## Y4Ru2CuZn intermetallic (space group R-3m)
r²SCAN results
unscreened plasma energy of free electrons: 4.85 eV
lowest plasmon: 12.50 eV
plasmonic quality −ε1/ε2 at 633 nm: 0.11
sunlight absorbed by an opaque piece: 42 %
daylight through a 10 nm film: 31 %
width of hyperbolic range: 0.00 eV

## RbCuScSe3 (rubidium copper scandium selenide) (space group Cmcm)
r²SCAN+rVV10 results
unscreened plasma energy of free electrons: 2.05 eV
least unscreened plasma energy over polarisations: 0.74 eV
lowest plasmon: 14.34 eV
sunlight absorbed by an opaque piece: 71 %
daylight through a 10 nm film: 81 %
width of hyperbolic range: 0.66 eV

## LaYCu4Sn4 intermetallic (space group P4mm)
r²SCAN results
unscreened plasma energy of free electrons: 4.38 eV
least unscreened plasma energy over polarisations: 3.51 eV
lowest plasmon: 13.22 eV
sunlight absorbed by an opaque piece: 41 %
daylight through a 10 nm film: 23 %
width of hyperbolic range: 0.00 eV

## LaIr2Si (lanthanum iridium silicide) (space group I41/amd)
r²SCAN results
unscreened plasma energy of free electrons: 2.14 eV
least unscreened plasma energy over polarisations: 1.83 eV
lowest plasmon: 15.42 eV
sunlight absorbed by an opaque piece: 46 %
daylight through a 10 nm film: 20 %
width of hyperbolic range: 0.00 eV

## Ba2PtSi (barium platinum silicide) (space group R3m)
r²SCAN+rVV10 results
unscreened plasma energy of free electrons: 2.73 eV
least unscreened plasma energy over polarisations: 1.73 eV
lowest plasmon: 7.41 eV
plasmonic quality −ε1/ε2 at 633 nm: 0.66
sunlight absorbed by an opaque piece: 48 %
daylight through a 10 nm film: 53 %

## Ag3Sc3AlSe8 (space group R-3m)
r²SCAN results
unscreened plasma energy of free electrons: 2.32 eV
least unscreened plasma energy over polarisations: 2.25 eV
lowest plasmon: 16.49 eV
sunlight absorbed by an opaque piece: 73 %
daylight through a 10 nm film: 61 %
width of hyperbolic range: 0.00 eV

## Y3Hf3Rh9Si2 (yttrium hafnium rhodium silicide) (space group P-62m)
r²SCAN results
unscreened plasma energy of free electrons: 3.21 eV
least unscreened plasma energy over polarisations: 1.62 eV
lowest plasmon: 12.80 eV
plasmonic quality −ε1/ε2 at 633 nm: 0.19
sunlight absorbed by an opaque piece: 44 %
daylight through a 10 nm film: 33 %

## V5Cr4Ru intermetallic (space group P4/mmm)
r²SCAN results
unscreened plasma energy of free electrons: 4.98 eV
least unscreened plasma energy over polarisations: 3.87 eV
lowest plasmon: 10.50 eV
sunlight absorbed by an opaque piece: 41 %
daylight through a 10 nm film: 12 %
width of hyperbolic range: 0.00 eV

## CuAuSe2 (copper gold selenide) (space group C2/m)
r²SCAN+rVV10 results
unscreened plasma energy of free electrons: 2.93 eV
least unscreened plasma energy over polarisations: 1.51 eV
lowest plasmon: 13.91 eV
interband onset: 0.65 eV
sunlight absorbed by an opaque piece: 50 %
daylight through a 10 nm film: 35 %

## BaGdO3 (barium gadolinium oxide) (space group R-3c)
r²SCAN results
unscreened plasma energy of free electrons: 3.04 eV
lowest plasmon: 2.31 eV
width of clear window above plasmon: 3.47 eV
plasmonic quality −ε1/ε2 at 633 nm: 1.0
sunlight absorbed by an opaque piece: 52 %
daylight through a 10 nm film: 93 %

## Hf4Pd2In5 intermetallic (space group P2/m)
r²SCAN results
unscreened plasma energy of free electrons: 3.07 eV
least unscreened plasma energy over polarisations: 2.44 eV
lowest plasmon: 13.54 eV
sunlight absorbed by an opaque piece: 42 %
daylight through a 10 nm film: 21 %
width of hyperbolic range: 0.00 eV

## ScTiS (space group P4/nmm)
r²SCAN results
unscreened plasma energy of free electrons: 1.54 eV
lowest plasmon: 18.58 eV
sunlight absorbed by an opaque piece: 54 %
daylight through a 10 nm film: 36 %
mean interband ε2 from 800 to 2500 nm: 25